First-principles data

Within HSE06+SOC, holes in Ag5VO4F2 [Amm2] is found to have a Seebeck coefficient at 900 K (doping 1e+18 per cm³) of 770 μV/K, a Seebeck coefficient at 900 K (doping 1e+19 per cm³) of 572 μV/K, a Seebeck coefficient at 900 K (doping 1e+20 per cm³) of 374 μV/K and a Seebeck coefficient at 900 K (doping 1e+21 per cm³) of 176 μV/K.
Within r2SCAN+SOC, conduction electrons in beta-Li$_3$TaO$_4$ is found to have a Seebeck coefficient at 900 K (doping 1e+18 per cm³) of -812 μV/K, a Seebeck coefficient at 900 K (doping 1e+19 per cm³) of -614 μV/K, a Seebeck coefficient at 900 K (doping 1e+20 per cm³) of -416 μV/K and a Seebeck coefficient at 900 K (doping 1e+21 per cm³) of -222 μV/K.
Conduction electrons in Ca$_3$Al$_2$N$_4$ [C2/c] was studied in HSE06+SOC, where its Seebeck coefficient at 900 K (doping 1e+18 per cm³) equals -666 μV/K, its Seebeck coefficient at 900 K (doping 1e+19 per cm³) equals -469 μV/K, its Seebeck coefficient at 900 K (doping 1e+20 per cm³) equals -274 μV/K and its Seebeck coefficient at 900 K (doping 1e+21 per cm³) equals -110 μV/K.
Within HSE06+SOC, holes in ZnPdF$_6$ [R$\bar{3}$] is found to have a Seebeck coefficient at 900 K (doping 1e+18 per cm³) of 854 μV/K, a Seebeck coefficient at 900 K (doping 1e+19 per cm³) of 656 μV/K, a Seebeck coefficient at 900 K (doping 1e+20 per cm³) of 457 μV/K and a Seebeck coefficient at 900 K (doping 1e+21 per cm³) of 259 μV/K.
Holes in Li$_2$(BF$_4$)F [I4$_1$/amd] was studied in r2SCAN+SOC (remark: The holes are so heavy that they may hop rather than move in bands, which the calculation assumes), where its Seebeck coefficient at 900 K (doping 1e+18 per cm³) equals 943 μV/K, its Seebeck coefficient at 900 K (doping 1e+19 per cm³) equals 744 μV/K, its Seebeck coefficient at 900 K (doping 1e+20 per cm³) equals 546 μV/K and its Seebeck coefficient at 900 K (doping 1e+21 per cm³) equals 347 μV/K.
Holes in Ag$_2$HgGeTeSe$_3$ [Cm] was studied in r2SCAN+SOC (remark: The undoped crystal's own electrons and holes change the coefficient by 10 μV/K or more up to 10¹⁹ per cm³ at 300 K, up to 10²⁰ at 600 K and up to 10²⁰ at 900 K, and the second set's often at heavier doping and lower temperature too. Those values, of which some even have their sign reversed, hang on the gap, and on giving electrons and holes the same relaxation time. r2SCAN usually makes a gap too narrow. HSE06 gives these bands a gap of 0.35 eV), where its Seebeck coefficient at 900 K (doping 1e+18 per cm³) equals -48 μV/K, its Seebeck coefficient at 900 K (doping 1e+19 per cm³) equals -18 μV/K, its Seebeck coefficient at 900 K (doping 1e+20 per cm³) equals 177 μV/K and its Seebeck coefficient at 900 K (doping 1e+21 per cm³) equals 123 μV/K.
Holes in ordered InAs$_{0.5}$P$_{0.5}$ [P$\bar{4}$m2] was studied in HSE06+SOC, where its Seebeck coefficient at 900 K (doping 1e+18 per cm³) equals 591 μV/K, its Seebeck coefficient at 900 K (doping 1e+19 per cm³) equals 445 μV/K, its Seebeck coefficient at 900 K (doping 1e+20 per cm³) equals 258 μV/K and its Seebeck coefficient at 900 K (doping 1e+21 per cm³) equals 112 μV/K.
Within r2SCAN+SOC, electrons in BaSmCuS3 [Cmcm] is found to have a Seebeck coefficient at 900 K (doping 1e+18 per cm³) of -583 μV/K, a Seebeck coefficient at 900 K (doping 1e+19 per cm³) of -386 μV/K, a Seebeck coefficient at 900 K (doping 1e+20 per cm³) of -197 μV/K and a Seebeck coefficient at 900 K (doping 1e+21 per cm³) of -62 μV/K.
Within HSE06+SOC, holes in pyroxene-type BiGaO$_3$ is found to have a Seebeck coefficient at 900 K (doping 1e+18 per cm³) of 780 μV/K, a Seebeck coefficient at 900 K (doping 1e+19 per cm³) of 581 μV/K, a Seebeck coefficient at 900 K (doping 1e+20 per cm³) of 384 μV/K and a Seebeck coefficient at 900 K (doping 1e+21 per cm³) of 192 μV/K.
Holes in hexagonal Rb$_3$Bi [P6$_3$/mmc] was studied in r2SCAN+SOC (remark: The undoped crystal's own electrons and holes change the coefficient by 10 μV/K or more up to 10²⁰ per cm³ at 300 K, up to 10²¹ at 600 K and up to 10²¹ at 900 K, and the second set's often at heavier doping and lower temperature too. Those values, of which some even have their sign reversed, hang on the overlap, and on giving electrons and holes the same relaxation time. r2SCAN can close a real gap. HSE06 gives these bands no gap), where its Seebeck coefficient at 900 K (doping 1e+18 per cm³) equals -80 μV/K, its Seebeck coefficient at 900 K (doping 1e+19 per cm³) equals -80 μV/K, its Seebeck coefficient at 900 K (doping 1e+20 per cm³) equals -66 μV/K and its Seebeck coefficient at 900 K (doping 1e+21 per cm³) equals 82 μV/K.
Within r2SCAN+SOC, holes in Li$_2$CeP$_2$ [P$\bar{3}$m1] (remark: The undoped crystal's own electrons and holes change the coefficient by 10 μV/K or more up to 10¹⁸ per cm³ at 600 K and up to 10¹⁹ at 900 K, and the second set's often at heavier doping and lower temperature too. Those values hang on the gap, and on giving electrons and holes the same relaxation time. r2SCAN usually makes a gap too narrow. HSE06 gives these bands a gap of 1.36 eV) is found to have a Seebeck coefficient at 900 K (doping 1e+18 per cm³) of 561 μV/K, a Seebeck coefficient at 900 K (doping 1e+19 per cm³) of 556 μV/K, a Seebeck coefficient at 900 K (doping 1e+20 per cm³) of 469 μV/K and a Seebeck coefficient at 900 K (doping 1e+21 per cm³) of 279 μV/K.
Within r2SCAN+SOC, conduction electrons in carlfriesite (CaTe$_3$O$_8$) is found to have a Seebeck coefficient at 900 K (doping 1e+18 per cm³) of -705 μV/K, a Seebeck coefficient at 900 K (doping 1e+19 per cm³) of -508 μV/K, a Seebeck coefficient at 900 K (doping 1e+20 per cm³) of -316 μV/K and a Seebeck coefficient at 900 K (doping 1e+21 per cm³) of -141 μV/K.